Compound  System  Functional  Remark  Quadrupole coupling constant C_Q of ¹¹⁵In [MHz]
amorphous InGaO_x (In/Ga = 1/5)  In atom (bonded to 5 O at 2.11 to 2.20 Å), pristine, quenched model 7  r2SCAN with semicore states  such values missed their lab check, which had only other elements; a learned potential made the glass  148